{"formula": "gas-phase reaction Al(CH3)3 + cyclo[OSiH2OSiH2OSiH2OSiH2] → Al(OSiH2OSiH2OSiH2OSiH2CH3)(CH3)2", "case": "second reactant: a molecular model of a siloxane ring of four Si; surface modeled: silica", "xc": "transition-state theory with Eckart tunneling on r2SCAN-D4//ωB97X-D3(BJ)", "remark": "not checked against measurements", "base-10 logarithm of the limiting high-pressure rate constant k∞ in cm³ molecule⁻¹ s⁻¹ at 100 °C": -19.5, "base-10 logarithm of the limiting high-pressure rate constant k∞ in cm³ molecule⁻¹ s⁻¹ at 200 °C": -18.8, "base-10 logarithm of the limiting high-pressure rate constant k∞ in cm³ molecule⁻¹ s⁻¹ at 300 °C": -18.2, "base-10 logarithm of the limiting high-pressure rate constant k∞ in cm³ molecule⁻¹ s⁻¹ at 400 °C": -17.8}
{"formula": "the gas-phase ligand exchange RhF6 + Al(CH3)3 → Rh(CH3)F5 + Al(CH3)2F", "xc": "transition-state theory with Eckart tunneling on ωB97M-V//ωB97X-D3(BJ)", "remark": "not checked against measurements; in ωB97M-V at 300 °C it's limited by collisions, so only an upper bound; one step's saddle wasn't found in DFT; overstated, as the saddle lies below the reactants; the pair may be trapped as a complex", "base-10 logarithm of the limiting high-pressure rate constant k∞ in cm³ molecule⁻¹ s⁻¹ at 100 °C": -9.5, "base-10 logarithm of the limiting high-pressure rate constant k∞ in cm³ molecule⁻¹ s⁻¹ at 200 °C": -9.5, "base-10 logarithm of the limiting high-pressure rate constant k∞ in cm³ molecule⁻¹ s⁻¹ at 300 °C": -9.4, "base-10 logarithm of the limiting high-pressure rate constant k∞ in cm³ molecule⁻¹ s⁻¹ at 400 °C": -9.4}
{"formula": "the gas-phase abstraction MoCl5 + H → MoCl4 + HCl", "xc": "transition-state theory with Eckart tunneling on PW6B95-D3(BJ)//ωB97X-D3(BJ)", "remark": "not checked against measurements", "base-10 logarithm of the limiting high-pressure rate constant k∞ in cm³ molecule⁻¹ s⁻¹ at 100 °C": -10.1, "base-10 logarithm of the limiting high-pressure rate constant k∞ in cm³ molecule⁻¹ s⁻¹ at 200 °C": -10.1, "base-10 logarithm of the limiting high-pressure rate constant k∞ in cm³ molecule⁻¹ s⁻¹ at 300 °C": -10.1, "base-10 logarithm of the limiting high-pressure rate constant k∞ in cm³ molecule⁻¹ s⁻¹ at 400 °C": -10.1}
{"formula": "gas-phase oxidative-addition pathway from RhCl(CO)2 + Si2H6 to Rh(SiH3)2Cl(CO)2", "xc": "transition-state theory with Eckart tunneling on PW6B95-D3(BJ)//ωB97X-D3(BJ)", "remark": "the same calculation in ωB97M-V missed its lab check on rates; in ωB97M-V at 300 °C it's limited by collisions, so only an upper bound; overstated, as the saddle lies below the reactants; may be far slower at low pressure", "base-10 logarithm of the limiting high-pressure rate constant k∞ in cm³ molecule⁻¹ s⁻¹ at 100 °C": -9.5, "base-10 logarithm of the limiting high-pressure rate constant k∞ in cm³ molecule⁻¹ s⁻¹ at 200 °C": -9.4, "base-10 logarithm of the limiting high-pressure rate constant k∞ in cm³ molecule⁻¹ s⁻¹ at 300 °C": -9.4, "base-10 logarithm of the limiting high-pressure rate constant k∞ in cm³ molecule⁻¹ s⁻¹ at 400 °C": -9.6}
{"formula": "gas-phase reaction CoCp(CO) + Si(OH)2(OSiH3)2 → CoH(OSi(OH)(OSiH3)2)Cp(CO)", "case": "second reactant: a molecular model of a geminal silanol; surface modeled: silica", "xc": "transition-state theory with Eckart tunneling on ωB97M-V//ωB97X-D3(BJ)", "remark": "not checked against measurements; needs a change of spin, so may be far slower", "log10 of the high-pressure-limit rate constant (cm³ molecule⁻¹ s⁻¹) for the singlet pathway at 100 °C": -29.0, "log10 of the high-pressure-limit rate constant (cm³ molecule⁻¹ s⁻¹) for the singlet pathway at 200 °C": -26.6, "log10 of the high-pressure-limit rate constant (cm³ molecule⁻¹ s⁻¹) for the singlet pathway at 300 °C": -25.0, "log10 of the high-pressure-limit rate constant (cm³ molecule⁻¹ s⁻¹) for the singlet pathway at 400 °C": -23.9}
{"formula": "gas-phase formation of Ga(CH3)2I and CH4 from Ga(CH3)3 and HI by protonolysis", "xc": "transition-state theory with Eckart tunneling on r2SCAN-D4//ωB97X-D3(BJ)", "remark": "the same calculation in ωB97M-V missed its lab check on rates", "base-10 logarithm of the limiting high-pressure rate constant k∞ in cm³ molecule⁻¹ s⁻¹ at 100 °C": -13.2, "base-10 logarithm of the limiting high-pressure rate constant k∞ in cm³ molecule⁻¹ s⁻¹ at 200 °C": -13.1, "base-10 logarithm of the limiting high-pressure rate constant k∞ in cm³ molecule⁻¹ s⁻¹ at 300 °C": -13.1, "base-10 logarithm of the limiting high-pressure rate constant k∞ in cm³ molecule⁻¹ s⁻¹ at 400 °C": -13.0}
{"formula": "gas-phase reaction Hf(N(CH3)2)3Cp + HOSiH2OSiH2OH → Hf(OSiH2OSiH2OH)(N(CH3)2)2Cp + HN(CH3)2", "case": "second reactant: a molecular model of a pair of neighbouring silanols; surface modeled: silica", "xc": "transition-state theory with Eckart tunneling on PW6B95-D3(BJ)//ωB97X-D3(BJ)", "remark": "not checked against measurements; a proton relay through the neighboring OH wasn't searched, and can be far lower; overstated, as the saddle lies below the reactants", "base-10 logarithm of the limiting high-pressure rate constant k∞ in cm³ molecule⁻¹ s⁻¹ at 100 °C": -12.1, "base-10 logarithm of the limiting high-pressure rate constant k∞ in cm³ molecule⁻¹ s⁻¹ at 200 °C": -13.5, "base-10 logarithm of the limiting high-pressure rate constant k∞ in cm³ molecule⁻¹ s⁻¹ at 300 °C": -14.3, "base-10 logarithm of the limiting high-pressure rate constant k∞ in cm³ molecule⁻¹ s⁻¹ at 400 °C": -14.9}
{"formula": "gas-phase silylation reaction Al(CH3)2Cl + Si2H6 → Al(SiH3)(CH3)Cl + SiH3CH3", "xc": "transition-state theory with Eckart tunneling on ωB97M-V//ωB97X-D3(BJ)", "remark": "not checked against measurements", "base-10 logarithm of the limiting high-pressure rate constant k∞ in cm³ molecule⁻¹ s⁻¹ at 100 °C": -35.6, "base-10 logarithm of the limiting high-pressure rate constant k∞ in cm³ molecule⁻¹ s⁻¹ at 200 °C": -31.3, "base-10 logarithm of the limiting high-pressure rate constant k∞ in cm³ molecule⁻¹ s⁻¹ at 300 °C": -28.5, "base-10 logarithm of the limiting high-pressure rate constant k∞ in cm³ molecule⁻¹ s⁻¹ at 400 °C": -26.5}
{"formula": "gas-phase ligand exchange Al(CH3CH(CH3)O)(CH3)2 + SiH3N(CH3)2 → Al(CH3CH(CH3)O)(N(CH3)2)(CH3) + SiH3CH3", "xc": "transition-state theory with Eckart tunneling on PW6B95-D3(BJ)//ωB97X-D3(BJ)", "remark": "not checked against measurements", "base-10 logarithm of the limiting high-pressure rate constant k∞ in cm³ molecule⁻¹ s⁻¹ at 100 °C": -19.5, "base-10 logarithm of the limiting high-pressure rate constant k∞ in cm³ molecule⁻¹ s⁻¹ at 200 °C": -19.1, "base-10 logarithm of the limiting high-pressure rate constant k∞ in cm³ molecule⁻¹ s⁻¹ at 300 °C": -18.8, "base-10 logarithm of the limiting high-pressure rate constant k∞ in cm³ molecule⁻¹ s⁻¹ at 400 °C": -18.6}
{"formula": "the gas-phase reaction MoO2Br2 + Si(OH)(OSiH3)3 → MoO2(OH)Br + SiBr(OSiH3)3", "case": "second reactant: a molecular model of a lone silanol; surface modeled: silica", "xc": "transition-state theory with Eckart tunneling on r2SCAN-D4//ωB97X-D3(BJ)", "remark": "not checked against measurements", "base-10 logarithm of the limiting high-pressure rate constant k∞ in cm³ molecule⁻¹ s⁻¹ at 100 °C": -29.5, "base-10 logarithm of the limiting high-pressure rate constant k∞ in cm³ molecule⁻¹ s⁻¹ at 200 °C": -26.9, "base-10 logarithm of the limiting high-pressure rate constant k∞ in cm³ molecule⁻¹ s⁻¹ at 300 °C": -25.2, "base-10 logarithm of the limiting high-pressure rate constant k∞ in cm³ molecule⁻¹ s⁻¹ at 400 °C": -23.9}
{"formula": "gas-phase formation of Al(CH3)2Cl and CH4 from Al(CH3)3 and HCl by protonolysis", "xc": "transition-state theory with Eckart tunneling on ωB97M-V//ωB97X-D3(BJ)", "remark": "this method missed its lab check on rates; overstated, as the saddle lies below the reactants", "base-10 logarithm of the limiting high-pressure rate constant k∞ in cm³ molecule⁻¹ s⁻¹ at 100 °C": -13.2, "base-10 logarithm of the limiting high-pressure rate constant k∞ in cm³ molecule⁻¹ s⁻¹ at 200 °C": -13.1, "base-10 logarithm of the limiting high-pressure rate constant k∞ in cm³ molecule⁻¹ s⁻¹ at 300 °C": -13.0, "base-10 logarithm of the limiting high-pressure rate constant k∞ in cm³ molecule⁻¹ s⁻¹ at 400 °C": -12.9}
{"formula": "gas-phase reaction Hf(CH3O)3Cp + cyclo[OSiH2OSiH2] → Hf(OSiH2OSiH2OCH3)(CH3O)2Cp", "case": "second reactant: a molecular model of a siloxane ring of two Si; surface modeled: silica", "xc": "transition-state theory with Eckart tunneling on PW6B95-D3(BJ)//ωB97X-D3(BJ)", "remark": "not checked against measurements; in ωB97M-V at 300 °C it's limited by collisions, so only an upper bound; overstated, as the saddle lies below the reactants", "base-10 logarithm of the limiting high-pressure rate constant k∞ in cm³ molecule⁻¹ s⁻¹ at 100 °C": -9.6, "base-10 logarithm of the limiting high-pressure rate constant k∞ in cm³ molecule⁻¹ s⁻¹ at 200 °C": -9.5, "base-10 logarithm of the limiting high-pressure rate constant k∞ in cm³ molecule⁻¹ s⁻¹ at 300 °C": -9.5, "base-10 logarithm of the limiting high-pressure rate constant k∞ in cm³ molecule⁻¹ s⁻¹ at 400 °C": -9.5}
{"formula": "gas-phase ligand exchange Ti(N(CH3)2)3Cp + BH3 → TiH(N(CH3)2)2Cp + BH2N(CH3)2", "xc": "transition-state theory with Eckart tunneling on r2SCAN-D4//ωB97X-D3(BJ)", "remark": "not checked against measurements; in ωB97M-V at 300 °C it's limited by collisions, so only an upper bound; overstated, as the saddle lies below the reactants", "base-10 logarithm of the limiting high-pressure rate constant k∞ in cm³ molecule⁻¹ s⁻¹ at 100 °C": -9.2, "base-10 logarithm of the limiting high-pressure rate constant k∞ in cm³ molecule⁻¹ s⁻¹ at 200 °C": -9.2, "base-10 logarithm of the limiting high-pressure rate constant k∞ in cm³ molecule⁻¹ s⁻¹ at 300 °C": -9.1, "base-10 logarithm of the limiting high-pressure rate constant k∞ in cm³ molecule⁻¹ s⁻¹ at 400 °C": -9.1}
{"formula": "gas-phase formation of SiHI3 and H2 from SiH2I2 and HI by protonolysis", "xc": "transition-state theory with Eckart tunneling on ωB97M-V//ωB97X-D3(BJ)", "remark": "this method missed its lab check on rates", "base-10 logarithm of the limiting high-pressure rate constant k∞ in cm³ molecule⁻¹ s⁻¹ at 100 °C": -36.1, "base-10 logarithm of the limiting high-pressure rate constant k∞ in cm³ molecule⁻¹ s⁻¹ at 200 °C": -31.2, "base-10 logarithm of the limiting high-pressure rate constant k∞ in cm³ molecule⁻¹ s⁻¹ at 300 °C": -28.0, "base-10 logarithm of the limiting high-pressure rate constant k∞ in cm³ molecule⁻¹ s⁻¹ at 400 °C": -25.7}
{"formula": "gas-phase oxygen transfer Ir(acac) + N2O → IrO(acac) + N2", "case": "acac: acetylacetonate", "xc": "transition-state theory with Eckart tunneling on PBE0-D3(BJ)//ωB97X-D3(BJ)", "remark": "the same calculation in ωB97M-V missed its lab check on rates; in ωB97M-V at 300 °C it's limited by collisions, so only an upper bound; needs a change of spin, so may be far slower; overstated, as the saddle lies below the reactants; strong spin-orbit coupling is left out", "log10 of the high-pressure-limit rate constant (cm³ molecule⁻¹ s⁻¹) for the singlet pathway at 100 °C": -9.4, "log10 of the high-pressure-limit rate constant (cm³ molecule⁻¹ s⁻¹) for the singlet pathway at 200 °C": -9.4, "log10 of the high-pressure-limit rate constant (cm³ molecule⁻¹ s⁻¹) for the singlet pathway at 300 °C": -9.4, "log10 of the high-pressure-limit rate constant (cm³ molecule⁻¹ s⁻¹) for the singlet pathway at 400 °C": -9.4}
{"formula": "gas-phase reaction MoH2Cp2 + Si(OH)(NH2)3 → MoH2(OSi(NH2)3)Cp + CpH", "case": "second reactant: a molecular model of a silanol on nitride; surface modeled: silicon nitride", "xc": "transition-state theory with Eckart tunneling on PBE0-D3(BJ)//ωB97X-D3(BJ)", "remark": "not checked against measurements", "base-10 logarithm of the limiting high-pressure rate constant k∞ in cm³ molecule⁻¹ s⁻¹ at 100 °C": -37.1, "base-10 logarithm of the limiting high-pressure rate constant k∞ in cm³ molecule⁻¹ s⁻¹ at 200 °C": -32.8, "base-10 logarithm of the limiting high-pressure rate constant k∞ in cm³ molecule⁻¹ s⁻¹ at 300 °C": -29.9, "base-10 logarithm of the limiting high-pressure rate constant k∞ in cm³ molecule⁻¹ s⁻¹ at 400 °C": -27.9}
{"formula": "gas-phase formation of Ti(HCOO)I3 and HI from TiI4 and HCOOH by protonolysis", "xc": "transition-state theory with Eckart tunneling on r2SCAN-D4//ωB97X-D3(BJ)", "remark": "the same calculation in ωB97M-V missed its lab check on rates", "base-10 logarithm of the limiting high-pressure rate constant k∞ in cm³ molecule⁻¹ s⁻¹ at 100 °C": -17.3, "base-10 logarithm of the limiting high-pressure rate constant k∞ in cm³ molecule⁻¹ s⁻¹ at 200 °C": -16.5, "base-10 logarithm of the limiting high-pressure rate constant k∞ in cm³ molecule⁻¹ s⁻¹ at 300 °C": -16.0, "base-10 logarithm of the limiting high-pressure rate constant k∞ in cm³ molecule⁻¹ s⁻¹ at 400 °C": -15.6}
{"formula": "gas-phase reaction Hf(CH3O)(MeCp)2(CH3) + SiH3OH → Hf(OSiH3)(CH3O)(MeCp)(CH3) + MeCpH", "case": "second reactant: a molecular model of a lone silanol, in its smallest model; surface modeled: silica; MeCpH: 1-methylcyclopentadiene", "xc": "transition-state theory with Eckart tunneling on PW6B95-D3(BJ)//ωB97X-D3(BJ)", "remark": "not checked against measurements", "base-10 logarithm of the limiting high-pressure rate constant k∞ in cm³ molecule⁻¹ s⁻¹ at 100 °C": -23.7, "base-10 logarithm of the limiting high-pressure rate constant k∞ in cm³ molecule⁻¹ s⁻¹ at 200 °C": -22.0, "base-10 logarithm of the limiting high-pressure rate constant k∞ in cm³ molecule⁻¹ s⁻¹ at 300 °C": -20.9, "base-10 logarithm of the limiting high-pressure rate constant k∞ in cm³ molecule⁻¹ s⁻¹ at 400 °C": -20.1}
{"formula": "gas-phase formation of SiHI(CH3)2 and CH4 from SiH(CH3)3 and HI by protonolysis", "xc": "transition-state theory with Eckart tunneling on PBE0-D3(BJ)//ωB97X-D3(BJ)", "remark": "the same calculation in ωB97M-V missed its lab check on rates", "base-10 logarithm of the limiting high-pressure rate constant k∞ in cm³ molecule⁻¹ s⁻¹ at 100 °C": -30.2, "base-10 logarithm of the limiting high-pressure rate constant k∞ in cm³ molecule⁻¹ s⁻¹ at 200 °C": -26.6, "base-10 logarithm of the limiting high-pressure rate constant k∞ in cm³ molecule⁻¹ s⁻¹ at 300 °C": -24.2, "base-10 logarithm of the limiting high-pressure rate constant k∞ in cm³ molecule⁻¹ s⁻¹ at 400 °C": -22.5}
{"formula": "gas-phase reaction SiCl3(CH2CH2CH3) + Si(O)(OSiH3)3 → SiCl3(CH2CH2CH2) + Si(OH)(OSiH3)3", "case": "second reactant: a molecular model of a non-bridging oxygen, which is an Si-O radical; surface modeled: silica", "xc": "transition-state theory with Eckart tunneling on ωB97M-V//ωB97X-D3(BJ)", "remark": "not checked against measurements; overstated, as the saddle lies below the reactants", "base-10 logarithm of the limiting high-pressure rate constant k∞ in cm³ molecule⁻¹ s⁻¹ at 100 °C": -15.3, "base-10 logarithm of the limiting high-pressure rate constant k∞ in cm³ molecule⁻¹ s⁻¹ at 200 °C": -15.8, "base-10 logarithm of the limiting high-pressure rate constant k∞ in cm³ molecule⁻¹ s⁻¹ at 300 °C": -16.1, "base-10 logarithm of the limiting high-pressure rate constant k∞ in cm³ molecule⁻¹ s⁻¹ at 400 °C": -16.2}
{"formula": "gas-phase addition pathway from MoO2Br2 + SiH4 to MoO(SiH3)(OH)Br2", "xc": "transition-state theory with Eckart tunneling on r2SCAN-D4//ωB97X-D3(BJ)", "remark": "not checked against measurements; may be far slower at low pressure", "base-10 logarithm of the limiting high-pressure rate constant k∞ in cm³ molecule⁻¹ s⁻¹ at 100 °C": -36.4, "base-10 logarithm of the limiting high-pressure rate constant k∞ in cm³ molecule⁻¹ s⁻¹ at 200 °C": -31.6, "base-10 logarithm of the limiting high-pressure rate constant k∞ in cm³ molecule⁻¹ s⁻¹ at 300 °C": -28.4, "base-10 logarithm of the limiting high-pressure rate constant k∞ in cm³ molecule⁻¹ s⁻¹ at 400 °C": -26.0}
{"formula": "gas-phase reaction Ru(C2H5)Cp(CO) + SiH3OH → RuH(OSiH3)(C2H5)Cp(CO)", "case": "second reactant: a molecular model of a lone silanol, in its smallest model; surface modeled: silica", "xc": "transition-state theory with Eckart tunneling on PW6B95-D3(BJ)//ωB97X-D3(BJ)", "remark": "not checked against measurements", "base-10 logarithm of the limiting high-pressure rate constant k∞ in cm³ molecule⁻¹ s⁻¹ at 100 °C": -27.0, "base-10 logarithm of the limiting high-pressure rate constant k∞ in cm³ molecule⁻¹ s⁻¹ at 200 °C": -24.6, "base-10 logarithm of the limiting high-pressure rate constant k∞ in cm³ molecule⁻¹ s⁻¹ at 300 °C": -22.9, "base-10 logarithm of the limiting high-pressure rate constant k∞ in cm³ molecule⁻¹ s⁻¹ at 400 °C": -21.7}
{"formula": "gas-phase silylation reaction ZrCl4 + SiH4 → Zr(SiH3)Cl3 + HCl", "xc": "transition-state theory with Eckart tunneling on PBE0-D3(BJ)//ωB97X-D3(BJ)", "remark": "not checked against measurements", "base-10 logarithm of the limiting high-pressure rate constant k∞ in cm³ molecule⁻¹ s⁻¹ at 100 °C": -37.4, "base-10 logarithm of the limiting high-pressure rate constant k∞ in cm³ molecule⁻¹ s⁻¹ at 200 °C": -32.0, "base-10 logarithm of the limiting high-pressure rate constant k∞ in cm³ molecule⁻¹ s⁻¹ at 300 °C": -28.4, "base-10 logarithm of the limiting high-pressure rate constant k∞ in cm³ molecule⁻¹ s⁻¹ at 400 °C": -25.9}
{"formula": "the gas-phase reaction Hf(MeCp)2(CH3)2 + Si(OH)(NH2)3 → Hf(OSi(NH2)3)(MeCp)(CH3)2 + MeCpH", "case": "second reactant: a molecular model of a silanol on nitride; surface modeled: silicon nitride; MeCpH: 1-methylcyclopentadiene", "xc": "transition-state theory with Eckart tunneling on ωB97M-V//ωB97X-D3(BJ)", "remark": "not checked against measurements; part of the path wasn't followed, so the barrier may be higher", "base-10 logarithm of the limiting high-pressure rate constant k∞ in cm³ molecule⁻¹ s⁻¹ at 100 °C": -24.6, "base-10 logarithm of the limiting high-pressure rate constant k∞ in cm³ molecule⁻¹ s⁻¹ at 200 °C": -23.0, "base-10 logarithm of the limiting high-pressure rate constant k∞ in cm³ molecule⁻¹ s⁻¹ at 300 °C": -21.9, "base-10 logarithm of the limiting high-pressure rate constant k∞ in cm³ molecule⁻¹ s⁻¹ at 400 °C": -21.1}
{"formula": "gas-phase abstraction Rh(MeCp)(chd) + H → Rh(cyclo[C(CH2)CHCHCHCH])(chd) + H2", "case": "chd: 1,3-cyclohexadiene", "xc": "transition-state theory with Eckart tunneling on r2SCAN-D4//ωB97X-D3(BJ)", "remark": "not checked against measurements", "base-10 logarithm of the limiting high-pressure rate constant k∞ in cm³ molecule⁻¹ s⁻¹ at 100 °C": -11.2, "base-10 logarithm of the limiting high-pressure rate constant k∞ in cm³ molecule⁻¹ s⁻¹ at 200 °C": -11.2, "base-10 logarithm of the limiting high-pressure rate constant k∞ in cm³ molecule⁻¹ s⁻¹ at 300 °C": -11.1, "base-10 logarithm of the limiting high-pressure rate constant k∞ in cm³ molecule⁻¹ s⁻¹ at 400 °C": -11.1}
{"formula": "the gas-phase reaction CH3CH2SH + Si(OCH3)(OSiH3)3 → Si(OH)(OSiH3)3 + CH3CH2SCH3", "case": "second reactant: a molecular model of a methoxy group; surface modeled: silica", "xc": "transition-state theory with Eckart tunneling on PBE0-D3(BJ)//ωB97X-D3(BJ)", "remark": "not checked against measurements", "base-10 logarithm of the limiting high-pressure rate constant k∞ in cm³ molecule⁻¹ s⁻¹ at 100 °C": -53.5, "base-10 logarithm of the limiting high-pressure rate constant k∞ in cm³ molecule⁻¹ s⁻¹ at 200 °C": -45.6, "base-10 logarithm of the limiting high-pressure rate constant k∞ in cm³ molecule⁻¹ s⁻¹ at 300 °C": -40.4, "base-10 logarithm of the limiting high-pressure rate constant k∞ in cm³ molecule⁻¹ s⁻¹ at 400 °C": -36.8}
{"formula": "the gas-phase protolysis In(CH3)3 + N2H4 → In(NH2NH)(CH3)2 + CH4", "xc": "transition-state theory with Eckart tunneling on CCSD(T)//ωB97X-D3(BJ)", "remark": "the same calculation in ωB97M-V missed its lab check on rates; its basis overbinds saddles with such heavy atoms, so the barrier is probably too low", "base-10 logarithm of the limiting high-pressure rate constant k∞ in cm³ molecule⁻¹ s⁻¹ at 100 °C": -22.6, "base-10 logarithm of the limiting high-pressure rate constant k∞ in cm³ molecule⁻¹ s⁻¹ at 200 °C": -20.9, "base-10 logarithm of the limiting high-pressure rate constant k∞ in cm³ molecule⁻¹ s⁻¹ at 300 °C": -19.7, "base-10 logarithm of the limiting high-pressure rate constant k∞ in cm³ molecule⁻¹ s⁻¹ at 400 °C": -18.8}
{"formula": "gas-phase addition pathway from CrO2Cl2 + CH3OH to CrO(CH3O)(OH)Cl2", "xc": "transition-state theory with Eckart tunneling on PW6B95-D3(BJ)//ωB97X-D3(BJ)", "remark": "not checked against measurements; may be far slower at low pressure", "base-10 logarithm of the limiting high-pressure rate constant k∞ in cm³ molecule⁻¹ s⁻¹ at 100 °C": -32.0, "base-10 logarithm of the limiting high-pressure rate constant k∞ in cm³ molecule⁻¹ s⁻¹ at 200 °C": -28.4, "base-10 logarithm of the limiting high-pressure rate constant k∞ in cm³ molecule⁻¹ s⁻¹ at 300 °C": -25.9, "base-10 logarithm of the limiting high-pressure rate constant k∞ in cm³ molecule⁻¹ s⁻¹ at 400 °C": -24.2}
{"formula": "gas-phase ligand exchange Ir(acac)(CO)2 + Si2H6 → IrH(CO)2 + CH3C(O)CHC(CH3)OSiH2SiH3", "case": "acac: acetylacetonate", "xc": "transition-state theory with Eckart tunneling on ωB97M-V//ωB97X-D3(BJ)", "remark": "not checked against measurements", "base-10 logarithm of the limiting high-pressure rate constant k∞ in cm³ molecule⁻¹ s⁻¹ at 100 °C": -28.1, "base-10 logarithm of the limiting high-pressure rate constant k∞ in cm³ molecule⁻¹ s⁻¹ at 200 °C": -24.9, "base-10 logarithm of the limiting high-pressure rate constant k∞ in cm³ molecule⁻¹ s⁻¹ at 300 °C": -23.1, "base-10 logarithm of the limiting high-pressure rate constant k∞ in cm³ molecule⁻¹ s⁻¹ at 400 °C": -21.8}
{"formula": "the gas-phase ligand exchange SiF4 + AlH(CH3)2 → SiHF3 + Al(CH3)2F", "xc": "transition-state theory with Eckart tunneling on ωB97M-V//ωB97X-D3(BJ)", "remark": "not checked against measurements; overstated, as the saddle lies below the reactants", "base-10 logarithm of the limiting high-pressure rate constant k∞ in cm³ molecule⁻¹ s⁻¹ at 100 °C": -12.3, "base-10 logarithm of the limiting high-pressure rate constant k∞ in cm³ molecule⁻¹ s⁻¹ at 200 °C": -12.8, "base-10 logarithm of the limiting high-pressure rate constant k∞ in cm³ molecule⁻¹ s⁻¹ at 300 °C": -13.1, "base-10 logarithm of the limiting high-pressure rate constant k∞ in cm³ molecule⁻¹ s⁻¹ at 400 °C": -13.2}
{"formula": "ligand redistribution SiH2Cl2(g) + AlCl3(g) → SiHCl3(g) + AlHCl2(g)", "xc": "transition-state theory with Eckart tunneling on PW6B95-D3(BJ)//ωB97X-D3(BJ)", "remark": "not checked against measurements", "base-10 logarithm of the limiting high-pressure rate constant k∞ in cm³ molecule⁻¹ s⁻¹ at 100 °C": -23.2, "base-10 logarithm of the limiting high-pressure rate constant k∞ in cm³ molecule⁻¹ s⁻¹ at 200 °C": -21.4, "base-10 logarithm of the limiting high-pressure rate constant k∞ in cm³ molecule⁻¹ s⁻¹ at 300 °C": -20.3, "base-10 logarithm of the limiting high-pressure rate constant k∞ in cm³ molecule⁻¹ s⁻¹ at 400 °C": -19.5}
{"formula": "gas-phase abstraction Rh(acac)(cod) + H → Rh(CH3C(O)CHC(CH2)O)(cod) + H2", "case": "acac: acetylacetonate, cod: 1,5-cyclooctadiene", "xc": "transition-state theory with Eckart tunneling on PW6B95-D3(BJ)//ωB97X-D3(BJ)", "remark": "not checked against measurements", "base-10 logarithm of the limiting high-pressure rate constant k∞ in cm³ molecule⁻¹ s⁻¹ at 100 °C": -13.3, "base-10 logarithm of the limiting high-pressure rate constant k∞ in cm³ molecule⁻¹ s⁻¹ at 200 °C": -12.8, "base-10 logarithm of the limiting high-pressure rate constant k∞ in cm³ molecule⁻¹ s⁻¹ at 300 °C": -12.4, "base-10 logarithm of the limiting high-pressure rate constant k∞ in cm³ molecule⁻¹ s⁻¹ at 400 °C": -12.1}